gas-phase reaction WF4I2 + HI → WF3I3 + HF by transition-state theory with Eckart tunneling on PW6B95-D3(BJ)//ωB97X-D3(BJ) (remark: the same calculation in ωB97M-V missed its lab check on rates) → common logarithm of the high-pressure limiting rate coefficient in cm³ molecule⁻¹ s⁻¹ at 100 °C -29.0, common logarithm of the high-pressure limiting rate coefficient in cm³ molecule⁻¹ s⁻¹ at 200 °C -25.6, common logarithm of the high-pressure limiting rate coefficient in cm³ molecule⁻¹ s⁻¹ at 300 °C -23.4, common logarithm of the high-pressure limiting rate coefficient in cm³ molecule⁻¹ s⁻¹ at 400 °C -21.8
α-cristobalite SiO2(101) surface with a coverage of 4.9 Cl/nm², etch step (*O)SiCl3 + HCl(g) + H2O(g) → *OH + H2O(g) + SiCl4(g) (HCl breaking the last Si-O back bond, with H2O as the proton's relay; once the site has reacted with 2 HCl), computational cell spanning 1.63 nm² in the surface plane by r²SCAN+rVV10 → outward dipole difference per cell, μ_final − μ_initial, between the surfaces after and before the step, with any gaseous product desorbed -0.08 e Å
gas-phase dissociative electron attachment e⁻ + SiCl4(NHMe2) → SiCl4⁻ + HNMe2 by CCSD(T)//ωB97X-D3(BJ) (remark: not checked against measurements) → 0 K thermochemical limit for the reaction -0.37 eV
(110) face of zinc-blende ZnS covered with one H2S per outermost zinc atom, with one in three molecules dissociated into SH and H, band of the Mo-O stretch of O bonded to Mo (the higher in wavenumber of 2 such; one mode per cell) at the reacting site after the step S-H* + MoO2Cl2 → S-MoO2Cl* + HCl, cell covering 1.2 square nanometres by r²SCAN+rVV10 (remark: the product may have lower forms) → harmonic vibrational frequency 1009 1/cm, vibrational wavenumber in the harmonic approximation with hydrogen exchanged for deuterium 1009 1/cm
gas-phase protolysis SiH(CH3)3 + CH3C(O)OH → SiH(CH3)2(OC(CH3)(O)) + CH4 by transition-state theory with Eckart tunneling on r²SCAN-D4//ωB97X-D3(BJ) (remark: the same calculation in ωB97M-V missed its lab check on rates) → common logarithm of the high-pressure limiting rate coefficient in cm³ molecule⁻¹ s⁻¹ at 100 °C -34.1, common logarithm of the high-pressure limiting rate coefficient in cm³ molecule⁻¹ s⁻¹ at 200 °C -30.1, common logarithm of the high-pressure limiting rate coefficient in cm³ molecule⁻¹ s⁻¹ at 300 °C -27.5, common logarithm of the high-pressure limiting rate coefficient in cm³ molecule⁻¹ s⁻¹ at 400 °C -25.7
reaction Ni(Me-amd)2* → Ni(CH3NC(CH3)NCH2)(Me-amd)* + H* on Al/Ni-terminated NiAl(110) precovered with 2.4 Me-amd per nm², 1.64 nm² cell, Me-amd: N,N'-dimethylacetamidinate by rev-vdW-DF2 (remark: this method missed its lab check on clean surfaces' barriers; it binds differently on the clean surface) → transition-state destabilisation relative to the clean surface, both energies referenced to the gas (positive = less stable) 1.74 eV
aminated monoclinic HfO2(001), with 3.8 bridging NH2 and 3.8 bridging OH per nm², band of the bend of NH bonded to two Hf and Mo (the higher in wavenumber of 2 such; one mode per cell) at the reacting site after the step N-H* + MoO2Cl2 → N-MoO2Cl* + HCl, 1.1 nm² cell by PBEsol (remark: not checked against measurements; the product may have lower forms; rough, from few k-points) → I_IR per cell (in-plane, x + y) 15 km/mol
the gas-phase abstraction ScCp2Cl + H → ScCp2 + HCl by ωB97X-D3(BJ) → Hirshfeld charge of Sc in the first product 0.34 e, interatomic distance R(H-Cl) of the newly created bond in the second product 1.28 Å, Mayer bond order between the newly bonded H and Cl atoms in the second product 0.99
hydroxylated MgO(111), with 13.1 bridging OH per nm², band of the Si-O stretch of O bonded to three Mg and Si (mixed with the symmetric Mg-O stretch of O bonded to three Mg and Si; one mode per cell) at the reacting site after the step O-H* + SiMe3(NMe2) → O-SiMe3* + HNMe2, 0.9 nm² cell by r²SCAN+rVV10 (remark: the product may have lower forms) → mean bond length ⟨r⟩ of the stretching bonds 1.621 Å, Cartesian interatomic force constant along the bond 28.1 eV/Å², portion of the band attributable to the stated motion 73 %
cubic scandium oxide in No. 206, N replacing O, N↑ − N↓ equivalent to 1 μB at q = +4 and 2 μB at q = +3, higher-lying local minimum at q = +4 by HSE06 (remark: may be a broken-symmetry spin state; one charge is never the lowest (negative U); an unsure charge correction; one charge would lose its carrier to a band; such values missed their lab check) → relaxation energy in charge state +4, from the equilibrium geometry of charge state +3 0.66 eV, Huang–Rhys factor in charge state +4, starting from the geometry of charge state +3 13, effective mode energy in charge state +4, one-dimensional +4/+3 configuration coordinate 38 meV, relaxation energy in charge state +3, from the equilibrium geometry of charge state +4 1.41 eV, Huang–Rhys factor in charge state +3, starting from the geometry of charge state +4 26, effective mode energy in charge state +3, one-dimensional +4/+3 configuration coordinate 49 meV
ScAl7N8 in Cm, Cd on Al's site, an ordered alloy, on the 2a site with 4 N neighbours at a mean 1.91 Å, with the pure elements as reservoirs by r²SCAN with HSE06 band edges (remark: not converged with the cell's size; not checked against measurements) → formation energy for E_F in the middle of the band gap 4.45 eV, equilibrium charge state for a mid-gap Fermi level -1 e
beta-gallium oxide in No. 12, Au replacing Ga, Ga site, CN = 6 (O), d_avg = 2.00 Å, M = 0 μB (q = +2), 1 μB (q = +1) by DD-r²SCAN (remark: such values missed their lab check) → PL FWHM (0 K, electron capture, initial charge +2) 0.57 eV
amorphous Si3N4 with 4.3 NH2 and 4.3 NH per nm², etch step (*N)3SiF + HCl(g) → (*N)2SiClF + *NH (HCl breaking the Si-N back bond), at the Si that starts bonded to F at 1.61, N at 1.74, N at 1.74 and N at 1.75 Å, whose 1.74 Å bond breaks, 1.16 nm² cell by r²SCAN+rVV10 (remark: a proton is already shared or passed in the adsorbed state; one patch of a glass that a learned potential made; one site of one small amorphous model; the surface is metastable, as it has a lower form) → ΔZPE for reactant adsorption 0.15 eV
LaSi2 in I41/amd, randomly placed Si atoms on La sites, 6.2 per 100 lattice sites, or 19% of the La sites by PBEsol (remark: many defects may have changed form on relaxing; not fully relaxed) → estimated relative weight of La states in the Fermi-level PDOS 50 %, estimated relative weight of Si states in the Fermi-level PDOS 50 %
zinc-blende GaAs in F-43m, Mo on Ga's site, in its lowest form at each charge by DD-r²SCAN (remark: the spin is unsure) → (0/−1) defect level above the top of the valence band 1.25 eV, pressure coefficient of ε(0/-1) − E_V -3 meV/GPa, d[E_C − ε(0/-1)]/dP 117 meV/GPa [measured: GaAs (F-43m): defect level below the conduction band = 0.806 eV (for Mo, acceptor, substitutional, Ga site uncertain, luminescence)]
amorphous phase of In-Ga-Zn-O with 2:3:1 cation stoichiometry, O atom (bonded to 1 In, 2 Ga and 1 Zn at 1.88 to 2.42 Å), quenched structure 3, no defects by r2SCAN (remark: such values missed their lab check; a learned potential made the glass) → ¹⁷O NMR quadrupolar coupling parameter C_Q 3.51 MHz, electric-field-gradient (EFG) asymmetry η 0.73
ferroelectric lithium tantalate, Er replacing Ta by DD-RSH-CAM → r_min(Er–O), charge state q = -1 2.14 Å, off-centre displacement of the Er atom at charge -1 0.10 Å, r_min(Er–O), charge state q = -2 2.14 Å, off-centre displacement of the Er atom at charge -2 0.01 Å
cubic magnesium zinc selenide (MgZn7Se8) in No. 216, Al replacing Mg, ordered phase of the alloy by r2SCAN → Bader charge of the Al atom in charge state +1 2.25 e
cleavage of adsorbed CH2CO to adsorbed CH2 plus adsorbed CO on Si-terminated MnP-type RhSi(011) (b < a < c) precovered to 15.2 Si per nm², 1.58 nm² of surface per periodic cell by RPBE//rev-vdW-DF2 (remark: an adsorbed state may be short-lived; the surface itself rearranges) → E_a,rev (from separately adsorbed products) 1.23 eV
reaction NH* + O* → OH* + N* on Sc/Si-terminated ScSi(010) (axes c < a < b) by rev-vdW-DF2 (remark: not checked against measurements) → reaction energy at infinite separation of the adsorbed species 0.11 eV
indium zinc oxide (amorphous, 1 In per 5 Zn), In atom (bonded to 6 O; to 5 O without the defect; 3.38 Å from the defect) at an O vacancy (charge 0; the missing O was bonded to 1 In and 3 Zn; nearest metals Zn at 1.3 Å, Zn at 1.5 Å, Zn at 2.1 Å, In at 2.6 Å and In at 3.4 Å) by r2SCAN (remark: not checked against measurements; a learned potential made the glass; includes a lasting rearrangement of the glass; with the core hole its sign may differ) → In 1s binding energy shift without final-state effects, relative to the In average in the defect-free film 0.01 eV, ΔE_B(In 1s, initial state) with respect to the same site in the defect-free cell 0.05 eV
vanadium interstitial in amorphous W50Si20N30, largest interstitial voids as initial sites, relaxed, arithmetic mean over sites by r2SCAN (remark: not checked against measurements; a learned potential made the glass; the glass settled further at some sites) → solution energy with bulk vanadium as the reference state -0.90 eV
bilayer of GaSe-type Ga2SeTe (Se-Ga-Ga-Te from the bottom) on SnSe2 midway between AbC AbbA and AbC BccB stacking, site order bottom to top, uppercase = anion, coherently strained layers by rev-vdW-DF2 (remark: not checked against measurements; rough, as the gap is nearly or fully closed) → out-of-plane potential difference (top minus bottom, in vacuum) 515.4 mV
alpha-alumina, C replacing O paired with Mg replacing Al, charge 0, spin 1/2, about C1 symmetry, nucleus: O with 3 Al at 1.82 to 2.06 Å and 1 Mg at 2.05 Å, 2.54 Å from the atom with the most spin by HSE06 → isotropic ¹⁷O HFCC -28.3 MHz, ¹⁷O anisotropic HFCC A_aniso (A∥ = A_iso + 2A_aniso) -9.28 MHz, electric quadrupole interaction constant eQV_zz/h of O-17 2.39 MHz, EFG asymmetry (V_xx − V_yy)/V_zz 0.28, Voronoi atomic spin population ρ 0.057 electrons, s contribution to the site's PAW-sphere spin magnetisation 0.004 electrons
amorphous In-Ga oxide (In:Ga = 1:2), O atom (bonded to 1 In and 2 Ga; 2.48 Å from the defect) at an O vacancy with two H 3.5 and 4.1 Å away (charge 0; as two H on metals; the missing O was bonded to 1 In and 2 Ga; the metals nearest to the vacant site are Ga at 2.0 Å, In at 2.0 Å, Ga at 2.3 Å, In at 3.0 Å and In at 3.5 Å) by r2SCAN (remark: not checked against measurements; a learned potential made the glass; with the core hole its sign may differ) → O 1s binding energy shift without final-state effects, relative to the O average in the defect-free film 0.29 eV, ΔE_B(O 1s, initial state) with respect to the same site in the defect-free cell 0.64 eV
gas-phase reaction Al(C2H5)2Cl + HCl → Al(C2H5)Cl2 + C2H6 by PBE0-D3(BJ)//ωB97X-D3(BJ) (remark: the same calculation in ωB97M-V missed its lab check on activation energies) → activation enthalpy at 298 K relative to the separated reactants on the singlet surface -12.8 kJ/mol
amorphous silicon oxycarbide with 9% C and no H (modelled as Si42C10O64), reaction Si-O + CH3OH → Si-OCH3 + H-O of one molecule with one Si-O bond, at one 1.67 Å bond picked for a low transition state, with the attacked Si bonded to 4 O, and the leaving O to 2 Si at an angle of 133° to the bond by rev-vdW-DF2 on r²SCAN+rVV10 geometries (remark: barely checked against measurements; the glass is a bond-switching model; probably about 0.2 eV too low, to judge by coupled cluster on molecules) → saddle-point energy (isolated molecule + pristine glass taken as zero) -0.29 eV
the reaction MoOCl4* → MoOCl3* + Cl* on Mo(321) precovered with 7.2 CH3 per nm², 1.11 nm² cell by harmonic transition-state theory on rev-vdW-DF2 (remark: this method missed its lab check on clean surfaces' barriers; the layer rearranges into a higher form than its reference, and a lower one may exist; the saddle has no imaginary mode on a rigid slab; the search may have missed a lower arrangement of the layer; may be too fast, as any rise to the separated fragments isn't counted) → log10 of the rate constant of the forward reaction in s⁻¹ at 200 °C 9.8, log10 of the rate constant of the forward reaction in s⁻¹ at 300 °C 10.4, log10 of the rate constant of the forward reaction in s⁻¹ at 400 °C 10.8
indium zinc oxide (amorphous, 2 In per 1 Zn), In atom (neighbours O at 2.08, 2.08, 2.09, 2.21 and 2.25 Å; nearest metal In at 3.14 Å; 2.89 Å from the defect) at interstitial H (charge +1; as a hydroxyl; nearest metals Zn at 2.4 Å, In at 2.6 Å, Zn at 2.8 Å, In at 2.9 Å and In at 2.9 Å) by LAK ΔSCF on r²SCAN geometries (remark: not checked against measurements; a learned potential made the glass; without the cell's charged background, about 0.2 eV higher per unit of positive charge) → In 3d core-level binding energy shift relative to the In average in the defect-free film 0.27 eV
W_Si at the coincidence-site interface between C54 TiSi2(001) and bilayer graphene, substituting for Si 2.0 Å from the interface plane, one solute atom per 0.59 nm², matched at 1:4 surface cells, rotated by 0.1°, graphene strained by -2.8% and -3.4%, with a the shortest axis and c the longest by r²SCAN+rVV10 (remark: not checked against measurements; an idealized interface, with no sites tried inside the graphene) → energy change on moving the solute from a substitutional site in bulk TiSi2 to the segregation site -1.75 eV
gas-phase dissociative electron attachment e⁻ + VCp(OH) → VCp + OH⁻ by CCSD(T)//ωB97X-D3(BJ) (remark: not checked against measurements) → 0 K thermochemical limit for the reaction 3.76 eV
Sn monomer at a close-packed step on W(110) by transition-state theory on r²SCAN+rVV10 (remark: this method missed its lab check on barriers; the slab's magnetism may be an artefact) → downhill hop rate across the step edge, per path, 25 °C 0.28 s⁻¹, downhill hop rate across the step edge, per path, 100 °C 110 s⁻¹, downhill hop rate across the step edge, per path, 250 °C 95000 s⁻¹, downhill hop rate across the step edge, per path, 400 °C 4.1e+06 s⁻¹